Computed values

When Ca5Na2I12 (P-1, #2) is calculated with DD-r2SCANH with spin-orbit coupling, the energy by which the lowest direct gap exceeds the band gap with the DD-r2SCANH functional is 0.08 eV.